Simulation summary

Q: What does r2SCAN give for an In atom (bonded to 4 O and 1 H; to 4 O without the defect; 1.98 Å from the defect) at an O vacancy holding two H (charge +2; as one H on metal and a hydroxyl; the missing O was bonded to 2 In and 1 Ga; nearest metals Ga at 1.7 Å, In at 2.0 Å, In at 2.3 Å, In at 3.6 Å and Zn at 4.6 Å) in InGaZnO4 in a low-density amorphous state at 4.75 g/cm³ (remark: not checked against measurements; a learned potential made the glass; without the cell's charged background, about 0.2 eV higher per unit of positive charge; with the core hole its sign may differ)?
A: The initial-state In 1s core-level shift (CLS) from the mean In binding energy in the defect-free film is 0.81 eV and the initial-state ΔBE(In 1s) vs. the same atom without the defect is 0.72 eV.

Q: What does ωB97M-V/SMD//B3LYP-D4 with no outer waters give for the complex formation step NH3 + [Cr(NH3)4(H2O)2]³⁺ ⇌ [Cr(NH3)5(H2O)]³⁺ + H2O in aqueous medium (remark: this method missed its lab check; the method's mean absolute error on like measurements is 8.1 log units)?
A: The log K for binding at 25 °C is 5.7 and the standard Gibbs free energy of reaction at 25 °C is -32.7 kJ mol⁻¹.